Computed values

At the r²SCAN+D4 level, GeSb4S4 (P-3m1) shows an integrated solar absorptance A_sol of an optically flat surface of 51 %, a −Re(ε)/Im(ε) at a wavelength of 633 nm of 0.00, an optical reflectivity at a wavelength of 633 nm of 52 % and a reflectance difference between polarizations at 633 nm of 14 points. At the r2SCAN level, Mn2B3 (#63) shows an integrated solar absorptance A_sol of an optically flat surface of 46 %, a T_vis (daylight, 10 nm thick film) of 25 %, a −Re(ε)/Im(ε) at a wavelength of 633 nm of 0.00, an optical reflectivity at a wavelength of 633 nm of 53 %, a mean interband contribution to Im ε between 800 and 2500 nm of 32.2 and a volume-normalized absorption cross-section of a small spherical particle in water, averaged over λ = 700–1350 nm of 5.1 μm² per μm³.